Simulation summary

a CoSi(111)/cubic ZrO<sub>2</sub>(111) stack was studied in r2SCAN+rVV10 with HSE06 band edges (remark: this method failed a lab check: a barrier's change between two metals on one substrate), where its electron barrier equals 1.49 eV and its hole barrier equals 3.50 eV.

Within r2SCAN, largely disordered Ba3Ir on amorphous HfO2 (remark: a learned potential made the glass; this method failed its lab check) is found to have an effective work function of 3.312 eV.

P42/mnm MgF2(100) on Fm-3m NiSi2(110) was studied in r2SCAN+rVV10 (remark: this method missed its lab check), where its static permittivity of the film along the normal equals 5.38.

the HfSiO<sub>4</sub>(101) (zircon structure)–Cu(111) interface was studied in r2SCAN+rVV10 (remark: this method failed a lab check: a work of adhesion's change between two substrates), where its work of separation equals 1.11 J/m², its work of adhesion (at most twice the metal's surface energy) equals 1.11 J/m² and its contact angle equals 114 degrees.

Within r2SCAN, Ge(111) with a TiCr<sub>2</sub> overlayer is found to have an interface energy of 0.17 J/m².

Within r2SCAN+rVV10, the MgTiO<sub>3</sub>(0001) (ilmenite structure)–Ni(001) interface is found to have a spacing of 2.05 Å.

Within r2SCAN+rVV10 with HSE06 band edges, P63/mmc Tc(10-11) on I-42m Cu2CdSnS4(103) (remark: this method failed a lab check: a barrier's change between two metals on one substrate) is found to have an electron barrier of 0.52 eV and a hole barrier of 0.55 eV.

ZnS(110) with a Sr overlayer was studied in r2SCAN, where its interface energy equals -3.95 J/m².

Within r2SCAN with HSE06 band edges, IrGa on 4H-SiC(0001) (remark: this method failed its lab check) is found to have an electron barrier of 1.44 eV and a hole barrier of 1.69 eV.

Cu on CdS(0001) was studied in r2SCAN, where its interface energy equals 0.84 J/m².

Within HSE06, Sb segregated at the SiO<sub>2</sub>/Si(001) interface on the Si site, abrupt interface model (at a coverage of 1.69 × 10¹⁴ atoms cm⁻²) (remark: a nearly equal site gives another shift; energies inside the oxide are probably several eV too high; an idealized interface; this method failed its lab check) is found to have an energy relative to the main interface site (in place of Si, in the interior of Si) of -0.17 eV, an energy relative to the main interface site (in place of Si, in the third atomic layer of Si) of 0.00 eV, an energy relative to the main interface site (in place of Si, in the second atomic layer of Si) of 0.10 eV and an energy relative to the main interface site (in place of Si, in the interior of SiO2) of 5.04 eV.

AlGaN<sub>2</sub>(0001) with a TiPdGe overlayer was studied in r2SCAN, where its interface energy equals -0.51 J/m².

ScPd<sub>3</sub>(110) covered by SmRh(110) was studied in r2SCAN+rVV10, where its work of separation equals 3.27 J/m², its shortest distance across equals 2.72 Å and its contact potential equals -1.11 eV.

the Sc<sub>2</sub>Se<sub>3</sub>(001)/Zn<sub>3</sub>P<sub>2</sub>(100) interface was studied in r2SCAN+rVV10 with HSE06 band edges, where its valence offset (film less substrate) equals -0.81 eV and its conduction offset (film less substrate) equals -0.73 eV.

Within r2SCAN with HSE06 band edges, IrSi on 3C-SiC(110) (remark: this method failed its lab check) is found to have an electron barrier of 1.10 eV and a hole barrier of 1.12 eV.

Within r2SCAN+rVV10, CuGaS<sub>2</sub>(101) covered by Ta<sub>2</sub>Ni(101) is found to have a shortest distance across of 2.15 Å and an interface dipole of -0.11 eV.